Simulation summary

ωB97M-V//ωB97X-D3(BJ) gives the gas-phase ion-pair formation e⁻ + SiH3(OiPr) → SiH2(OiPr)⁺ + H⁻ + e⁻ (remark: not checked against measurements) a 0 K thermochemical threshold energy of 9.84 eV.
RPBE on r2SCAN geometries predicts that Ru diffusion by exchange with a vacancy in Nb2N [#162] (at a Nb lattice site with a paired Nb vacancy, rich limits bounded by the pure elements or by spontaneously forming vacancies, no competing compounds included) (remark: the same calculation in r2SCAN missed its lab check; a structure wasn't relaxed in its final electronic state; diffusion in real samples may be far faster) has an activation energy of diffusion with equilibrium vacancies, Nb-rich of 4.97 eV and an activation energy of diffusion with equilibrium vacancies, N-rich of 3.75 eV.
HSE06 ΔSCF on r2SCAN geometries gives an O atom (neighbours Ga at 1.85 Å (which has 4 O), Zn at 2.01 Å (4 O), Zn at 2.01 Å (5 O), Zn at 2.03 Å (4 O)) in amorphous oxide with a metal composition of In:Ga:Zn = 1:1:4 (defect-free, melt-quenched sample 4) (remark: not checked against measurements; a learned potential made the glass) an EB(O 1s) − ⟨EB(O 1s, defect-free film)⟩ of 0.61 eV.
HSE06 on r2SCAN geometries predicts that an O atom (bonded to 2 In and 1 Zn; to 2 In and 2 Zn without the defect; 2.21 Å from the defect) at an O vacancy (charge +2; the missing O was bonded to 1 In and 3 Zn; nearest metals In at 2.1 Å, Zn at 2.3 Å, Zn at 2.5 Å, Zn at 2.8 Å and Ga at 3.4 Å) in amorphous oxide with a metal composition of In:Ga:Zn = 1:1:2 (remark: such values missed their lab check; a learned potential made the glass; the sign means little, as η is near 1) has a ¹⁷O QCC (C_Q) of -3.80 MHz.